DFT results

Within r2SCAN meta-GGA, WPdP8 (space group P-31c, No. 163) is found to have a volumetric mass density of 5.80 g/cm3, an energy relative to competing phases of 33 meV/atom, a cohesion energy of 4.18 eV atom⁻¹ and an electronic DOS g(EF) of 0.10 per eV per atom. Li2CdZn (space group F-43m, No. 216) was studied in r2SCAN+rVV10, where its volumetric mass density equals 4.94 g/cm3, its energy relative to competing phases equals 14 meV/atom, its cohesion energy equals 1.77 eV atom⁻¹ and its electronic DOS g(EF) equals 0.30 per eV per atom. Tl2Ba3I8 (space group C2) was studied in r2SCAN meta-GGA, where its volumetric mass density equals 5.23 g/cm3, its energy relative to competing phases equals 26 meV/atom and its cohesion energy equals 3.22 eV atom⁻¹. SbC2H2I3 (space group R-3m) was studied in r2SCAN+D4, where its volumetric mass density equals 4.05 g/cm3, its energy relative to competing phases equals 475 meV/atom and its electronic DOS g(EF) equals 0.00 per eV per atom.